Simulation summary

HfZrSbAs (P-3m1, no. 164) by MS2 → density of states within about 0.4 eV of the Fermi energy 0.289 states/eV per atom